First-principles data

TiZrGe (space group Cmcm, No. 63), (001) in-plane biaxial strain of -1.2% by r2SCAN+SOC -> density of states at the Fermi level 1.154 states/eV per atom
PbSiGe2 (space group P3m1), at 3 GPa by DFT-PBEsol -> density of states at the Fermi level 0.228 states/eV per atom, mean Fermi velocity 4.909 10⁵ m/s
Mn6IrPt (space group P-6m2, No. 187), (0001) in-plane biaxial strain of +1.5% by vdW-DF-C09 -> density of states at the Fermi level 0.789 states/eV per atom
ordered Sn0.25Si0.75 (space group P3m1, No. 156), at the lattice parameters of GeSi3 by DFT-PBE -> density of states at the Fermi level 0.099 states/eV per atom